[HSE06] ScAuIn (space group P63/mmc), (10-10) surface, 12.4 Å film: theoretical band gap = 0.00 eV
[r²SCAN] ordered W0.5Mo0.5Se0.5Te1.5 (space group P3m1, No. 156): theoretical widest gap near the Fermi level = 0.408 eV, theoretical gap between filled and empty levels = 0.408 eV